DFT results

compound; method; remark; activation barrier from the adsorbed reactant [eV]
cyclo[CH(O)CHCHCHCH]_ads → Cp_ads + O_ads on the (10-11) facet of Ru; rev-vdW-DF2; this method missed its lab check; 0.55